First-principles data

ScPtC₂ [P4/nmm, #129], using the ScCoC₂ cell parameters by OFR2 -> N(E) within ~0.2 eV of EF 0.209 states/eV per atom